1. K2Bi(CO3)(PO4) (space group P21/m): r²SCAN electric field gradient V<sub>zz</sub> at K 0.83 ×10²¹ V/m², K-site field-gradient asymmetry parameter 0.71, magnitude of e²qQ/h at the K site 1.21 MHz, max. NQR freq. (K) 0.655 MHz, electric field gradient V<sub>zz</sub> at Bi -24.8 ×10²¹ V/m², Bi-site field-gradient asymmetry parameter 0.58
2. Sc<sub>2</sub>(TeO<sub>3</sub>)<sub>3</sub> (scandium tellurite) (space group P6<sub>3</sub>/m, No. 176): r²SCAN electric field gradient V<sub>zz</sub> at Sc 1.19 ×10²¹ V/m², Sc-site field-gradient asymmetry parameter 0.00, magnitude of e²qQ/h at the Sc site 6.34 MHz, max. NQR freq. (Sc) 1.36 MHz, electric field gradient V<sub>zz</sub> at Te -45.6 ×10²¹ V/m², Te-site field-gradient asymmetry parameter 0.09
3. Sc<sub>6</sub>OsO<sub>12</sub> (space group R-3, No. 148): r²SCAN electric field gradient V<sub>zz</sub> at Sc -5.79 ×10²¹ V/m², Sc-site field-gradient asymmetry parameter 0.50, magnitude of e²qQ/h at the Sc site 30.8 MHz, max. NQR freq. (Sc) 6.43 MHz
4. Fe<sub>7</sub>Ni<sub>2</sub> (space group P-3m1, No. 164): r²SCAN electric field gradient V<sub>zz</sub> at Ni -0.32 ×10²¹ V/m², Ni-site field-gradient asymmetry parameter 0.00, magnitude of e²qQ/h at the Ni site 1.25 MHz, max. NQR freq. (Ni) 0.626 MHz